When Cu2IrHg (P4/mmm) is calculated with MS-B86bl, the volume is 14 Å³ per atom.
When Cs2BrClF4 (P2/m) is calculated with PET-MAD-S 1.6 (machine-learned potential), the shear modulus (Hill average) is 6.56 GPa, the Young's modulus (Hill average) is 16.95 GPa, the highest zone-centre vibration of the computed cell is 465.6 cm⁻¹, the energy of mixing from CsClF2 and CsBrF2 in the Pnnm structure is 1.590 meV/atom, the Poisson's ratio (Hill average) is 0.292 and the longitudinal speed of sound in a polycrystal is 2.532 km/s.
When anti-CdI2-type Ti2O (uniaxial strain ε = +2% along [1-100]) is calculated with r2SCAN, the lowest optical phonon at the zone centre (negative if imaginary) is 164.9 cm⁻¹.
When AuZn (P-6m2) is calculated with HSE06, the lowest optical phonon at the zone centre (negative if imaginary) is 141.1 cm⁻¹.